- ScSO (Cm): LDA (remark: doubtful: it includes the strain energy of another functional's geometry) energy of mixing ΔE_mix (reference states: ScO2 and ScS2, both in space group C2/m) 94.62 meV atom⁻¹